Calculated properties

InAl5P4As2 in P3m1
functional: GW (G0W0 from PBEsol)
calculated band gap: 1.2 eV

Cd2SiO4 in I4/mmm, on the lattice of Sr2SiO4
functional: HISS
calculated band gap: 2.6 eV

Zr2Si (dizirconium silicide) in I4/mcm, -1.6% biaxial strain parallel to (001)
functional: DFT-r2SCAN
calculated band gap: 0.0 eV
lab value: unstrained Zr2Si (tetragonal, I4/mcm): band gap = 0 eV (metallic, no gap)

Ru2Ir in P63/mmc
functional: DFT-r2SCAN
calculated band gap: 0.0 eV

NaPtPS4 in I4/mcm, under an applied pressure of 0.5 GPa
functional: MS-B86bl
calculated band gap: 1.7 eV

AgTaF6 (silver hexafluorotantalate) in P42/mcm
functional: evGW0@PBEsol
calculated band gap: 7.3 eV

L12 FePt3 in Pm-3m
functional: WC
remark: not the ground state
calculated band gap: 0.0 eV

InSbS3 in Cmc21, lattice fixed to that of InSbSe3
functional: MS1
calculated band gap: 0.8 eV

TaNbGe2Si2 in C2/m
functional: SOGGA
calculated band gap: 0.0 eV

antifluorite sodium monoxide
functional: DFT-HSE06
calculated band gap: 3.5 eV

Cd3ZnTe3S in Pmm2
functional: TASK
calculated band gap: 1.7 eV

Ca4Bi2O in I4/mmm
functional: DFT-HSE06
calculated band gap: 1.5 eV

MgCd2ZnTe4 in R3m
functional: PBE0
calculated band gap: 2.4 eV

SrCaS2 in P4/mmm
functional: r2SCANh
calculated band gap: 3.5 eV

RbSc2Cl7 in Cmmm, +1.5% biaxial strain parallel to (001)
functional: DFT-HSE06
calculated band gap: 3.9 eV

YInGe2O7 in C2, -1% biaxial strain parallel to (001)
functional: DFT-PBEsol
calculated band gap: 3.0 eV